Within r²SCAN ΔSCF on r²SCAN+rVV10 geometries, a surface Cu atom (bonded to H and 9 Cu; level with the adsorbate-free surface's top heavy atom; one of 4 alike) beside reacted GeH2 (split into Ge (on Cu) and 2 × H (on Cu)) on bare Cu(111) slab (adsorption density 1.14 nm⁻²) (remark: its lab check passed, but had no case like this; other products may be lower) is found to have a core-level Cu 2p3/2 binding energy (from the Fermi level, calibrated to one measured line) of 932.69 eV, a core-level Cu 2p3/2 binding-energy shift (relative to the substrate's own line) of -0.12 eV, an initial-state part of the Cu 2p3/2 shift (relative to the substrate's own line) of -0.16 eV and a final-state (screening) part of the Cu 2p3/2 shift (relative to the substrate's own line) of 0.04 eV.